Computed values

Formula, Space group, Method, Remark, Lead of the best antiparallel order over parallel spins by the RPA [meV per magnetic atom]
Fe₃MnBi₄O₁₂, P1, derived from the RPA on the spins' coupling (on r2SCAN+U's orbitals), -, 108
Fe₂CaSi₄O₁₂, C2, derived from the RPA on the spins' coupling (on r2SCAN+U's orbitals), -, 5.3
V₃LiO₃F₇, P1, derived from the RPA on the spins' coupling (on r2SCAN+U's orbitals), too small to rank the orders, 5
Ni₃ZnB₄O₁₀, P1, derived from the RPA on the spins' coupling (on r2SCAN+U's orbitals), -, 2
Fe₄CaBaO₇, Cc, derived from the RPA on the spins' coupling (on r2SCAN+U's orbitals), -, 133
RuY₃O₆, R3̄, derived from the RPA on the spins' coupling (on r2SCAN+U's orbitals), -, 0.4
In2VSe4, P-3m1, derived from the RPA on the spins' coupling (on r2SCAN+U's orbitals), too small to rank the orders, 0.3
lithium iron orthosilicate (Li₂FeSiO₄), Pmn2₁, derived from the RPA on the spins' coupling (on r2SCAN+U's orbitals), too small to rank the orders, 4